Calculated properties

AuSn3 (space group Pm-3m) by PBEsol (remark: doubtful) → density of states within about 0.2 eV of the Fermi level 0.378 states/eV per atom
cubic TaC by MS2 → density of states within about 0.2 eV of the Fermi level 0.306 states/eV per atom, mean Fermi velocity 9.821 10⁵ m/s
Ag2Se (space group Fm-3m), +2.4% biaxial strain in the (001) plane by PET-OMAD-S (machine-learned potential) → energy relative to the unstrained cell -0.316 meV/atom, mean in-plane stress, positive in tension 0.229 GPa
InOBr (space group Pmmn) by GW (G0W0@PBE) → calculated band gap 3.37 eV